Calculated properties

## OH adsorbed on an α-cristobalite SiO$_{2}$(101) slab carrying 4.9 Cl per nm², molecular adsorption, coverage 0.61 nm⁻²
RPBE-D3//r²SCAN+rVV10 results
remark: not checked against measurements; at best metastable, as a reacted form is lower in r2SCAN+rVV10
adsorption energy E$_{ads}$ (negative = exothermic): -0.34 eV

## clean GaAs(110) with adsorbed Si$_{2}$H$_{6}$, molecular adsorption, coverage 0.74 nm⁻²
RPBE-D3//r²SCAN+rVV10 results
remark: the same calculation in r2SCAN+rVV10 missed its lab check
adsorption energy E$_{ads}$ (negative = exothermic): -0.47 eV

## Co(acac)3(ads) on Co(0001), acac: acetylacetonate
RPBE//rev-vdW-DF2 results
remark: the same calculation in rev-vdW-DF2 missed its lab check
E$_{ads}$ (negative if bound): 1.96 eV
formation energy referenced to solid Co and gas-phase CH$_{4}$, H$_{2}$O and H$_{2}$: 21.10 eV

## H$_{2}$O adsorbed on Rh(211) precovered with 1.7 hfac per nm², 1.78 nm² cell, hfac: hexafluoroacetylacetonate
RPBE//rev-vdW-DF2 results
remark: the same calculation in rev-vdW-DF2 missed its lab check on clean surfaces; the layer rearranges into a lower form than its reference; the search may have missed a lower arrangement of the layer
E$_{ads}$ (negative if bound): -0.52 eV

## SiHCl3 adsorbed on Si-terminated MnP-type RhSi(011) (axes b < a < c) precovered with 12.6 Si per nm², 1.58 nm² cell
optB88-vdW//rev-vdW-DF2 results
remark: the same calculation in rev-vdW-DF2 missed its lab check on clean surfaces; the search may have missed a lower arrangement of the layer
E$_{ads}$ (negative if bound): -0.54 eV

## EtOH adsorbed on diamond(111), with one H on each top C atom, molecular adsorption, coverage 1.14 nm⁻²
HSE06-D3//r²SCAN+rVV10 results
remark: not checked against measurements
adsorption energy E$_{ads}$ (negative = exothermic): -0.24 eV

## PH$_{3}$ adsorbate on a bare (001)-oriented slab of β-Mo$_{2}$N-structured tetragonal W$_{2}$N, molecular adsorption, coverage 0.68 nm⁻²
vdW-DF2 results
remark: the same calculation in r2SCAN+rVV10 missed its lab check; the surface is metastable, as it has a lower form; at best metastable, as a reacted form is lower in r2SCAN+rVV10
adsorption energy E$_{ads}$ (negative = exothermic): -1.16 eV

## Mo((CH3)3CN)2(N(CH3)2)2 adsorbed on Mo(110) precovered with 24.0 B per nm², supercell area of 1.75 nm²
RPBE//rev-vdW-DF2 results
remark: the same calculation in rev-vdW-DF2 missed its lab check on clean surfaces; the search may have missed a lower arrangement of the layer
E$_{ads}$ (negative if bound): -0.62 eV
coverage-induced change in adsorption energy from the clean surface (positive if weaker): -0.18 eV

## Ni(CO)4 adsorbed on Al-terminated NiAl(100)
optB88-vdW//rev-vdW-DF2 results
remark: the same calculation in rev-vdW-DF2 missed its lab check; some starts fell apart, so it may be short-lived
E$_{ads}$ (negative if bound): -2.21 eV
formation energy referenced to solid Ni and gas-phase CH$_{4}$, H$_{2}$O and H$_{2}$: 5.56 eV

## Si2Cl6 adsorbed on Ni/Si-terminated NiSi(111) precovered with 1.9 Me-amd per nm², 1.54 nm² cell, Me-amd: N,N'-dimethylacetamidinate
r²SCAN+rVV10//rev-vdW-DF2 results
remark: the same calculation in rev-vdW-DF2 missed its lab check on clean surfaces; the search may have missed a lower arrangement of the layer
E$_{ads}$ (negative if bound): -0.72 eV

## Si2H6 adsorbed on Si-terminated tetragonal WSi2(112) precovered with 14.5 Si per nm², 1.24 nm² cell
optB88-vdW//rev-vdW-DF2 results
remark: the same calculation in rev-vdW-DF2 missed its lab check on clean surfaces; the surface itself rearranges; the layer rearranges into a lower form than its reference; an adsorbed state may be short-lived; the search may have missed a lower arrangement of the layer
E$_{ads}$ (negative if bound): -0.74 eV
coverage-induced change in adsorption energy from the clean surface (positive if weaker): -0.27 eV

## TEGa adsorbed on the pristine Cu(100) surface, molecular adsorption, coverage 0.99 nm⁻²
r²SCAN+rVV10 results
remark: this method missed its lab check; partly dissociated, with a bond stretched by over 18%
adsorption energy E$_{ads}$ (negative = exothermic): -1.61 eV